Simulation summary

the gas-phase ion-pair formation e⁻ + Y(allyl)3 → Y(allyl)2⁺ + allyl⁻ + e⁻ by B2GP-PLYP-D3(BJ)//ωB97X-D3(BJ) (remark: not checked against measurements) -> thermochemical threshold at 0 K 7.81 eV